Calculated properties

| Crystal | Case | Theory | Result |
|---|---|---|---|
| hydrogen-terminated Si0.5Ge0.5 (100)-(2×1) with singly capped dimer atoms, modified by adding 3.3 × 10¹⁴ cm⁻² of HF | recoil ejection of F from the surface, kick along the outward normal to the F atom, which has 1 F-Si bond to the surface and is outermost, 1.22 nm² cell at 0 K, one trajectory after a recoil of 8.195 eV | r2SCAN molecular dynamics | rise of the F (at 6.14 fs) 0.54 Å; rise of the F (at 13.36 fs) 1.06 Å; rise of the F (at 22.06 fs) 1.58 Å; rise of the F (at 31.06 fs) 2.01 Å; rise of the F (at 44.56 fs) 2.54 Å; rise of the F (at 59.56 fs) 3.03 Å |
| (100) surface of MgO, initially bare, where 2.8 O per nm² are each replaced by 2 F | recoil ejection of F from the surface, kick along the outward normal to the F atom, which has 4 F-Mg bonds to the surface and lies 2.01 Å below the highest atom, 1.41 nm² cell at 0 K, one trajectory after a recoil of 17.41 eV | r2SCAN molecular dynamics | rise of the F (at 4.09 fs) 0.54 Å; rise of the F (at 8.42 fs) 1.07 Å; rise of the F (at 12.45 fs) 1.51 Å; rise of the F (at 17.79 fs) 2.02 Å; rise of the F (at 24.25 fs) 2.57 Å; rise of the F (at 29.97 fs) 3.01 Å |